{"formula": "bare Ru(0001)", "case": "HfI4 adsorbed on a full inhibitor layer of bis(dimethylamino)dimethylsilane (bound by SiMe2(NMe2)2 → SiC6H17N2* + ½ H2; 1.9 per nm²), less one molecule per cell,, 1.57 nm² cell", "xc": "transition-state theory on optB88-vdW//r²SCAN+rVV10", "remark": "not checked against measurements; with estimated vibrations", "Arrhenius desorption activation energy of the intact molecule at 250 °C [eV]": 3.57, "log10[k_des,mol (s⁻¹)] at 150 °C": -24.0, "log10[k_des,mol (s⁻¹)] at 250 °C": -15.9, "log10[k_des,mol (s⁻¹)] at 350 °C": -10.4}
{"formula": "amorphous SiO₂ with 4.1×10¹⁴ OH/cm²", "case": "tricarbonyl(trimethylenemethane)ruthenium adsorbed on a full inhibitor layer of (dimethylamino)dimethyl(3,3,3-trifluoropropyl)silane (bound by SiMe2(C2H4CF3)(NMe2) + H* → SiC5H10F3* + C2H7N; 2.1 per nm²), surface cell area 1.45 nm²", "xc": "rev-vdW-DF2//r²SCAN+rVV10", "remark": "not checked against measurements; one patch of a glass that a learned potential made; the slab has a lower form", "ΔE_ads for the molecularly adsorbed state (negative = stable) [eV]": -0.54}
{"formula": "wurtzite CoO(0001) with 5.7 bridging OH per nm² (a model of cobalt's native oxide), carrying the product of Ru(EtCp)2 → C14H17Ru* + H* (by C-H scission, and then H2O leaves to the gas, taking the surface's OH with it)", "case": "reaction Ru(EtCp)(C7H8)* + H2 → RuH(C7H8)* + EtCpH, surface cell area 1.40 nm²", "xc": "HSE06-D3(BJ)//r²SCAN+rVV10", "remark": "not checked against measurements; other bonds change too; the precursor's own reaction is doubtful", "ΔE, separated reactants → separated products [eV]": 2.60, "by-product desorption energy [eV]": 1.18}
{"formula": "4H-SiC(0001), with one H on each top Si atom", "case": "reaction Si-H* + Hf(MeCp)2Me(OMe) → Si-Me* + HfH(MeCp)2(OMe) (Hf(MeCp)2Me(OMe) = methoxo(methyl)bis(methylcyclopentadienyl)hafnium), 0.98 nm² cell", "xc": "ωB97M-V//r²SCAN+rVV10", "remark": "not checked against measurements; on the hexagonally stacked one of this polytype's two terraces", "reaction energy from the separated reactants to the adsorbed products [eV]": -1.19, "ΔE, separated reactants → separated products [eV]": -0.33, "by-product desorption energy [eV]": 0.86}
{"formula": "bare W(110)", "case": "dimethylbis(methylcyclopentadienyl)hafnium adsorbed on a full inhibitor layer of butanethiol (bound by BuSH → C4H9S* + ½ H2; 6.1 per nm²), less one molecule per cell,, 1.48 nm² cell", "xc": "transition-state theory on r²SCAN+rVV10", "remark": "not checked against measurements; the reference layer relaxed to a lower form; with estimated vibrations", "log10[k_des,mol (s⁻¹)] at 150 °C": 11.9}
{"formula": "Si(100)-(2×1), with one H on each dimer atom", "case": "reaction Si-H* + MoO2Cl2 → Si-MoO2Cl* + HCl (with one of its O inserted into a bond of the surface), 1.18 nm² cell, gas at 10 Pa", "xc": "transition-state theory on r²SCAN+rVV10", "remark": "not checked against measurements; a lower, reacted state exists; a structure isn't fully relaxed; other bonds change too; with estimated vibrations", "Arrhenius activation energy of the gaseous product's desorption step, 250 °C [eV]": 0.47, "log10 of the frequency factor for desorption of the gaseous product in s⁻¹ at 250 °C": 14.4, "log10 k in s⁻¹ for the product desorption step at 250 °C": 9.8}
{"formula": "2×1-reconstructed Ge(100) with both atoms of each dimer terminated by one H apiece", "case": "reaction Ge-H* + MoF6 → Ge-F* + MoHF5, surface cell area 1.28 nm²", "xc": "r²SCAN+rVV10", "Ge–F separation at the saddle point for the bond that forms [Å]": 2.17, "Mo–H separation at the saddle point for the bond that forms [Å]": 1.80, "d_TS(Ge–H) of the bond cleaved in the reaction [Å]": 1.71, "d_TS(Mo–F) of the bond cleaved in the reaction [Å]": 2.05, "lower bound on the imaginary frequency along the reaction coordinate at the transition state [1/cm]": 109, "ZPE correction to the transition-state energy, relative to the separated reactants [eV]": 0.03}
{"formula": "amorphous HfO₂ with 6.7×10¹⁴ OH/cm²", "case": "reaction [C6H6N]* + GaMe3 → Me* + [C6H6N]GaMe2 (GaMe3 = trimethylgallium) at a full inhibitor layer of aniline (bound by aniline + OH* → C6H6N* + H2O; 4.2 per nm²), surface cell area 1.19 nm²", "xc": "r²SCAN+rVV10", "remark": "not checked against measurements; one patch of a glass that a learned potential made", "reaction energy from the separated reactants to the adsorbed products [eV]": 0.97, "ΔE, separated reactants → separated products [eV]": 0.70}
{"formula": "bare Pt(111)", "case": "reaction Ru(acac)2(CO)2 → Ru(acac)(CO)2* + acac* (Ru(acac)2(CO)2 = bis(acetylacetonato)dicarbonylruthenium), 1.67 nm² cell", "xc": "rev-vdW-DF2//r²SCAN+rVV10", "remark": "r2SCAN+rVV10 missed its lab check on barriers; a higher saddle may lie on the way; its electronic state is in doubt; the saddle may be that of another motion", "transition-state energy relative to the separated reactants [eV]": -1.32}
{"formula": "clean copper (111) surface", "case": "reaction Ru(EtCp)2 → C14H17Ru* + H* (by C-H scission; Ru(EtCp)2 = bis(ethylcyclopentadienyl)ruthenium) at a full inhibitor layer of 1-hexene (bound by BuCHCH2 → C6H11* + ½ H2; 2.7 per nm²), at a gas pressure of 10 Pa, in a 1.48 nm² simulation cell", "xc": "transition-state theory on optB88-vdW//r²SCAN+rVV10", "remark": "not checked against measurements; an unconfirmed saddle; assumes that the H is carried off; with estimated vibrations", "log10 of the site-normalised net rate (s⁻¹) at 150 °C, parallel reactions not considered": -6.8, "log10 of the site-normalised net rate (s⁻¹) at 250 °C, parallel reactions not considered": -5.6, "log10 of the site-normalised net rate (s⁻¹) at 350 °C, parallel reactions not considered": -4.8}
{"formula": "clean Cu(111) against amorphous HfO₂ bearing 6.7 F/nm²", "case": "initial uptake of HfCl4 with no inhibitor, partial pressure of the precursor: 10 Pa", "xc": "transition-state theory on optB88-vdW//r²SCAN+rVV10 (no better than guessing on published processes)", "remark": "r2SCAN+rVV10 missed its lab check on sticking probabilities; first steps on ideal surfaces, not a film's selectivity; one patch of a glass that a learned potential made; the limits are for a further step that takes 1 s or no time; the slab has a lower form; this approach missed its lab check on selectivity; uptake on fluorinated HfO2 may be too high", "lower bound of the common logarithm of the ratio of the uptake rate on Cu(111) to that on fluorinated HfO₂ at 150 °C": -8.1, "lower bound of the common logarithm of the ratio of the uptake rate on Cu(111) to that on fluorinated HfO₂ at 250 °C": -9.6, "lower bound of the common logarithm of the ratio of the uptake rate on Cu(111) to that on fluorinated HfO₂ at 350 °C": -10.6, "upper estimate of the decadic logarithm of the uptake-rate ratio of Cu(111) to fluorinated HfO₂ at 150 °C": 0.0, "upper estimate of the decadic logarithm of the uptake-rate ratio of Cu(111) to fluorinated HfO₂ at 250 °C": 2.2, "upper estimate of the decadic logarithm of the uptake-rate ratio of Cu(111) to fluorinated HfO₂ at 350 °C": 4.7}
{"formula": "Si₀.₅Ge₀.₅(100) with Si-OH and Ge-H on every dimer, zigzagging between the two sides of the row", "case": "reaction O-H* + MoO2Cl2 → O-MoO2Cl* + HCl, at a gas pressure of 10 Pa, in a 1.22 nm² simulation cell", "xc": "transition-state theory on HSE06-D3(BJ)//r²SCAN+rVV10", "remark": "r2SCAN+rVV10 missed its lab check on sticking probabilities; a lower, reacted state exists; one random arrangement of the alloy", "activation energy for reaction out of the adsorbed state from the Arrhenius equation at 250 °C [eV]": 0.58, "decadic logarithm of the rate coefficient in s⁻¹ for reaction out of the adsorbed state at 250 °C": 7.1, "log10 k_r (reverse reaction, k_r in s⁻¹) at 250 °C": 9.4, "log10 of the reactive sticking probability at 250 °C": -1.4}